Cu2Sb2Se5, neutral Va(Sb) center in a sheet, supercell size: 36 atoms by PBEsol (remark: doubtful) → workfunction 5.36 eV
ZrMnRh2 [Fm-3m], neutral Mn(Rh) center, vs. pure elements, 32 atoms/cell by PBEsol → energy of formation 1.64 eV
ZrCu3 [P63/mmc], (0001) surface, 4.2 Å film by HSE06 (remark: doubtful: it includes the strain energy of another functional's geometry) → surface energy γ 1.63 J/m2
ScAgAl [P-62c] by PBEsol → ΔEf -0.42 eV atom⁻¹
Ta2PtAl3 [P63/mmc] by PBEsol → density of electronic states g(E) within roughly 0.4 eV on either side of the Fermi level 0.381 states/eV per atom
RbYIn2Cl6 [R3], neutral Y interstitial, 30-atom cell, from the pure elements by AM05 (remark: doubtful: it includes the strain energy of another functional's geometry) → energy of formation 0.37 eV
Rb2P2MnS6 [P21/c], (010) slab, 12.2 Å thick film by HSE06 → theoretical band gap Eg 3.38 eV
Sr4Zn3Si [Pmm2], neutral H(i) center, vs. pure elements, 32 atoms/cell by PBEsol → energy of formation -0.59 eV
Sr3Al2O6 [I4/mmm], P(O) center (next to 2 Al), 1/24 substitution by r2SCAN+D3(BJ)-ATM → theoretical maximum bandgap in the neighbourhood of the Fermi energy 1.219 eV, theoretical gap between the highest occupied and lowest unoccupied levels 1.219 eV [lab value: undoped Sr3Al2O6 (Pa-3): band gap 6.3 eV]
SrV2O5 [P21/m], neutral Va(O) center (next to 1 V), supercell size: 32 atoms by r2SCAN+D3(BJ)-ATM → theoretical maximum bandgap in the neighbourhood of the Fermi energy 0.675 eV, theoretical gap between the highest occupied and lowest unoccupied levels 0.675 eV
PbO2 [Pnma], Co(Pb) center, 1/8 substitution by r2SCAN+rVV10 → energy of substitution 0.81 eV
ordered CsRbTe0.5Se0.5 [Imma] by SevenNet-0 (machine-learned potential) → bulk modulus K 11 GPa
ordered Cs0.5K0.5CN5O2 [P1] by r2SCAN → cell volume per atom 15.3 Å^3/atom
ordered Ba0.5Sr0.5CuO4 [P1] by LDA+U (remark: doubtful) → directionally averaged hole effective mass (harmonic mean) 2.670 m_e
MgCu2SiSe4 [I-42m], (100) surface, 11.3 Å film by GAM → ionisation energy 5.59 eV
NbW3S3Se5 [Pm] by mTASK → density of electronic states g(E) within roughly 0.4 eV on either side of the Fermi level 0.210 states/eV per atom